compound, symmetry, case, theory, remark, result, observed
ZrSi2N4, Pm, "neutral N vacancy (site 8 of 8), 28-atom cell", r2SCAN meta-GGA, doubtful, total spin magnetic moment of the cell 0.500 Bohr magnetons; maximum local spin moment 0.045 Bohr magnetons, -
LaRu3SiGe, P63/mmc, -, optB88-vdW, -, calculated band gap E_g 0.00 eV, -
In2NP, R3m, "(11-20) surface, 7.6 Å film", DFT (PBEsol), -, specific surface energy 0.56 J/m2, -
Al2O3 (alumina), -, "(0001) thin film, ≈11-Å-thick layer", HSE06@PBE, -, calculated band gap E_g 6.57 eV, -
SSe5Zn6, P3m1, -, DFT (PBE), -, calculated largest energy gap near the Fermi level 1.396 eV; calculated energy of the lowest unoccupied state relative to the highest occupied state 1.396 eV, -
CuPSr, P63/mmc, -, r2SCAN meta-GGA, -, N(E) within ~0.4 eV of E_F 0.100 states/eV per atom, -
GeO8Si2Sn, Cmmm, "Ge-site Bi (BiGe), substituted fraction x = 1/4", DFT (PBEsol), doubtful, total spin magnetic moment of the cell 0.903 Bohr magnetons, -
AlBN2, R3m, "N-site Si (SiN) (site 4 of 4), substituted fraction x = 1/16", MACE-MPA-0 (machine-learned potential), -, substitutional energy 4.67 eV, -
O4SiSn, I41md, -, rigid-ion Morse (force field), -, atomic volume 10.2 Å³/atom, -
Ge2MgO6Zn, R3, -, PBEsol+D3(BJ), doubtful: it includes the strain energy of another functional's geometry, heat of formation -2.00 eV per atom, -
Cu2ZnSnS4 (CZTS), I-4, "neutral Zn-on-Sn antisite (ZnSn), 32-atom supercell", DFT (PBE), doubtful, total spin magnetic moment of the cell 0.338 Bohr magnetons; maximum local spin moment 0.029 Bohr magnetons, -
CdSiAs2 (cadmium silicon arsenide), R3m, "(11-20) facet, film thickness 4.2 Å", DFT-LDA, -, EA 4.46 eV, "CdSiAs2 (chalcopyrite, I-42d): electron affinity = 3.85 eV"